First-principles data

With DD-PBE0 on HSE06 geometries, we obtain for a F atom occupying an O lattice site adjacent to a vacant Ge site in α-quartz GeO2 (spin-1/2 center with charge 0 and roughly C1 symmetry) a combined contribution of all fluorine atoms to the net spin magnetisation of 0.00 electrons, a combined contribution of all germanium atoms to the net spin magnetisation of -0.01 electrons and a combined contribution of all oxygen atoms to the net spin magnetisation of 1.01 electrons.